DFT results

r²SCAN run on Y3AuGa3Ge2 [No. 189] finished: mean interband ε2 from 800 to 2500 nm = 36
r²SCAN run on BaAg2Zn [No. 166] finished: mean Bader basin volume (Ba) = 30.9 Å³, mean Bader basin volume (Ag) = 26.8 Å³, mean Bader basin volume (Zn) = 21.1 Å³
r²SCAN run on RbSi2BO6 [No. 19] finished: distance to the next valence band = 0.00 eV
r²SCAN run on Sc2ZrIr [Cmcm] finished: unscreened plasma energy of free electrons = 2.96 eV, least unscreened plasma energy over polarisations = 1.86 eV, lowest plasmon = 13.78 eV, plasmonic quality −ε1/ε2 at 633 nm = 0.02, sunlight absorbed by an opaque piece = 44 %, daylight through a 10 nm film = 25 %